First-principles data

compound; space group; system; functional; remark; result
Li4Bi2Al2Se3S5; P1; -; TASK; -; CBM effective mass 0.54 m0
SrMgLa2O5; Immm; -; PBEsol+D3; doubtful; CBM effective mass 1.04 m0
Ge4SSe3; Pm; -1% uniaxial strain along [010]; mBJ; -; m_h* (harmonic average over directions) 1.062 m0
NbRu₅Al₄; #123; under 6 GPa; HSE06; -; density of states N(E) averaged over approximately E_F ± 0.2 eV 0.329 states/eV per atom
Na₃LiAl₄C₄; #187; -; SCAN+rVV10; -; ΔE_f 0.10 eV per atom
VMnIrNi; Pmmm; -; PBEsol; doubtful; calculated energy gap 0.00 eV
Sc₂Cu₁₁AuIn₂; #139; -; PET-OMat-S (machine-learned potential); -; "Hill-averaged shear modulus G_H 33.72 GPa; Hill-averaged Young's modulus 91.71 GPa; elastic constant C11 152.4 GPa; elastic constant C12 82.15 GPa; elastic constant C13 97.58 GPa; elastic constant C33 124.7 GPa"
Eu₂Zn₂GeSn; #187; -; PET-OMat-S (machine-learned potential); -; ΔE_f -0.55 eV per atom
HfZrCoSi₂; #119; -; LDA; -; magnetization M 0.14 μB per atom
titanium (Ti); #191; +1.2% shear, axes [112̄0] and [11̄00]; MEAM (force field); -; "strain energy E_s 0.314 meV atom⁻¹; shear stress component 0.472 GPa"
Mo4Mn5CrCo2; C2/m; -; PET-OMat-S (machine-learned potential); -; volume per atom 12.3 Å³ per atom
Co4Rh5Zn; P4/mmm; +1% uniaxial strain along [100]; PBEsol; -; "c lattice constant 17.62 Å; D_calc 10.97 g cm⁻³; average nearest-neighbour interatomic distance 2.545 Å; shortest center-to-vertex distance in the Co coordination polyhedron 2.519 Å; d_max from Co to its first coordination shell 2.660 Å; mean strain normal to the load axis -0.252 %"